DFT results

| compound | symmetry | system | theory | calculated lowest direct bandgap [eV] | lab value |
|---|---|---|---|---|---|
| orthorhombic O₃SrTi | Amm2, No. 38 | ε_[001] = +1.5%, uniaxial | B3LYP | 4.509 | unstrained O3SrTi (cubic perovskite, Pm-3m): smallest direct gap 3.75 eV (Γ-Γ) |